Simulation summary

According to B3LYP-D4/C-PCM, the second transition state in the aqueous cleavage of the Ge-O bond of Ge(OH)F2-OSiH3 (a cluster model of SiGe's oxide) by HF2⁻ (3 further explicit waters, etchant at 1 mol/L, associative path; at this point: Ge-F forms and H transfer) has a r(Ge–O_leaving) of 1.820 Å, an imaginary frequency magnitude of 84 1/cm, a forming Ge–F bond distance of 2.586 Å and an attack angle relative to the bond to the leaving group of 77 deg.